Simulation summary

Within DFT-PBEsol, orthorhombic ordered LaSb0.2P0.8 (Immm, orthorhombic) (remark: without LO-TO splitting) is found to have a highest phonon wavenumber at q = 0 (without LO–TO splitting) of 259 cm⁻¹.
Within DFT (LDA), hexagonal CuO2Sn (P63/mmc, hexagonal) is found to have a calculated band-gap energy of 0.00 eV.
monoclinic Ca4CdSe6Sr (C2/m, monoclinic) (-3.6% equibiaxial strain in (010)) was studied in r2SCAN+SOC, where its volume per atom equals 25.3 Å3/atom.
Within PBEsol+DMFT, tetragonal BNiScZn2 (P4/mmm, tetragonal) is found to have a maximum PM-phase persistent d-shell moment of 0.016 μ_B, a highest instantaneous on-site magnetic moment of the d electrons of 0.978 μ_B and a m*/m_band of 1.067.
Within DFT (LDA), ZrW2O8 (P-3m1) (remark: doubtful: it includes the strain energy of another functional's geometry) is found to have an E_form of -2.78 eV atom⁻¹.
Within rev-vdW-DF2, monoclinic BiSTe (C2/m, monoclinic) is found to have a calculated band-gap energy of 0.00 eV.
PdAlTe4 (C2/m) was studied in PET-OMAD-S (machine-learned potential), where its volume per atom equals 25.1 Å3/atom.
Within DFT-HSE06, tetragonal BaMgSe4Zr (P4/nbm, tetragonal) (+1.6% equibiaxial strain in (001)) (remark: without LO-TO splitting) is found to have a highest phonon wavenumber at q = 0 (without LO–TO splitting) of 338 cm⁻¹.